DFT results

Calculations on wurtzite Al0.67Sc0.33N with In on 4.17% of the cation sites (stress-free, one quasi-random Al30Sc16In2N48 cell, uniform polarization reversal through the layered hexagonal structure) with r2SCAN meta-GGA (remark: not checked against measurements) yield a ferroelectric switching barrier of 104.0 meV per formula unit, an energy difference between the reversed and initial states at fixed dopant positions of 2.7 meV per formula unit and a spontaneous polarization P_s (half the switched charge along c) of 111.0 μC/cm².
With GGA-PBEsol, we obtain for Al,Ge-codoped polar orthorhombic (Pca2_1) ZrO2 with Al on 6.25% and Ge on 3.12% of the cation sites and compensating vacancies on 1.56% of the O sites (zero external stress, single Zr29Al2GeO63 SQS cell, lowest-lying free (unconstrained) switching path found, 32-f.u. cell) (remark: not checked against measurements; the polar phase is strongly distorted; may be too low) a ferroelectric switching barrier of 69.1 meV per formula unit.
Calculations on Sn-alloyed polar Pca2₁ HfO2 with Sn on 25% of cation sites (mechanically free, single SQS configuration Hf24Sn8O64, uniform polarization flip, spacer layers turn polar and polar layers turn into spacers) with GGA-PBEsol (remark: not checked against measurements) yield a ferroelectric switching barrier of 15.1 meV per formula unit, an energy difference between the reversed and initial states at fixed dopant positions of -1.3 meV per formula unit and a spontaneous polarization P_s (half the switched charge along c) of 42.9 μC/cm².
With GGA-PBEsol, we obtain for polar orthorhombic (Pca21) HfO2 with Cd on 6.25% of the cation sites and compensating vacancies on 3.12% of the O sites (zero external stress, single Hf30Cd2O62 SQS cell, lowest-lying free (unconstrained) switching path found, 32-f.u. cell) (remark: not checked against measurements) a ferroelectric switching barrier of 31.3 meV per formula unit.